Task: estimate the DFT (r2SCAN) result for Ru$_{3}$H in P6$_{3}$/mmc.
Answer: shear modulus 181 GPa and Young's modulus 459 GPa

Task: estimate the DFT (r2SCAN) result for SiP$_{2}$O$_{7}$ in C2.
Answer: shear modulus 109 GPa and Young's modulus 270 GPa

Task: estimate the DFT (r2SCAN) result for Co7Pt in Fm-3m.
Answer: shear modulus 100 GPa and Young's modulus 259 GPa

Q: What does DFT (r2SCAN) give for NiMn$_{5}$Ti$_{4}$Si$_{2}$ in Amm2?
A: The shear modulus is 109 GPa and the Young's modulus is 248 GPa.